| Compound | Space group | Case | Theory | Remark | E<sub>vac</sub> − E<sub>CBM</sub> [eV] | measured |
|---|---|---|---|---|---|---|
| Al<sub>3</sub>Ga<sub>2</sub>Sb<sub>5</sub> (100) | C2, monoclinic | 19.4-Å-thick slab | DFT-r2SCAN | - | 4.07 | - |
| cubic Ag2O | Pn-3m | (111) surface, 10.9 Å film | DFT (LDA) | - | 5.08 | - |
| AsGa<sub>3</sub>PSb (11-20) | P3m1, trigonal | 6.2-Å-thick slab | MS2 | - | 4.75 | - |
| zinc-blende GeSi (110) | - | slab thickness 5.9 Å, H-passivated | r2SCAN+rVV10 | - | 3.10 | - |
| Janus PtSSe | P3m1, trigonal | sheet, 1 layer thick | optB88-vdW | doubtful | 4.93 | - |
| AgBi2S3Br | P21/m | (010) surface, 4.0 Å film | DFT-PBEsol | - | 3.99 | - |
| AlGaSb<sub>2</sub> (11-20) | R3m, rhombohedral | 6.6-Å-thick slab | DFT-r2SCAN | - | 4.70 | - |
| SSb<sub>4</sub>Se<sub>2</sub>Te<sub>3</sub> | - | sheet | DFT (LDA) | doubtful | 4.46 | - |
| Sn2GeSeTe2 | P3m1 | (11-20) surface, 6.4 Å film | HSE06@PBE | - | 4.01 | - |
| O<sub>2</sub>PbSn (110) | Imma, orthorhombic | 3.9-Å-thick slab | DFT-PBE | - | 3.36 | - |
| orthorhombic zinc monoantimonide (010) | Pbca, orthorhombic | 11.5-Å-thick slab | DFT-PBE | - | 3.96 | - |
| AsGa<sub>2</sub>N (11-20) | P3m1, trigonal | 3.6-Å-thick slab | DFT-PBEsol | - | 3.29 | - |
| CdCl<sub>4</sub>Zn | C2/m, monoclinic | sheet, 1 layer thick | r2SCAN+D3(BJ) | - | 3.45 | - |
| hexagonal lanthanum sesquioxide (0001) | P-3m1, trigonal | 12.4-Å-thick slab | PBE+D3(BJ) | - | 1.51 | La2O3 (P-3m1): electron affinity = 1.9 eV |
| Ge<sub>3</sub>Si (010) | Imm2, orthorhombic | slab thickness 13.1 Å, H-passivated | r2SCAN+D3(BJ) | - | 3.64 | - |
| InN<sub>4</sub>Sc<sub>2</sub>Y (100) | I-4m2, tetragonal | 6.9-Å-thick slab | DFT-PBE | - | 2.54 | - |
| AlGaP<sub>2</sub> (11-20) | P3m1, trigonal | 5.8-Å-thick slab | DFT-PBE | - | 4.51 | - |
| rock-salt lead monosulfide (110) | - | 4.2-Å-thick slab | DFT-PBEsol | - | 3.04 | PbS (Fm-3m): electron affinity = 4.6 eV (300 K) |
| TiO2-II | Pbcn | (100) surface, 9.1 Å film | HSEsol | - | 4.99 | TiO2 (phase not stated): electron affinity = 4 eV |
| CaI<sub>8</sub>Pb<sub>3</sub> | P-3m1, trigonal | sheet, 2L | DFT-PBE | - | 3.67 | - |
| As<sub>2</sub>BaCa<sub>2</sub> (100) | Cmc2<sub>1</sub>, orthorhombic | 6.9-Å-thick slab | WC | - | 2.67 | - |
| Sn2AsI | R-3m | (11-20) surface, 4.2 Å film | DFT-PBE | - | 3.61 | - |
| gallium(III) phosphate (GaPO<sub>4</sub>) | I-4, tetragonal | (100) surface, 4.9-Å-thick slab | DFT-PBEsol | - | 5.21 | - |
| plumbous bromide (PbBr<sub>2</sub>) | - | sheet | DFT-PBE | - | 4.29 | - |